First-principles data

HSE06 on r2SCAN geometries run on amorphous InGaZnO4 of low density (5.53 g/cm³), O atom (bonded to 2 In and 1 Ga; 3.86 Å from the defect) at interstitial H (charge -1; as H on metal; nearest metals Zn at 1.6 Å, In at 2.0 Å, Zn at 3.2 Å, Zn at 3.3 Å and In at 3.7 Å) (remark: such values missed their lab check; a learned potential made the glass; usually not the lowest form at this charge) finished: ¹⁷O C_Q = 3.45 MHz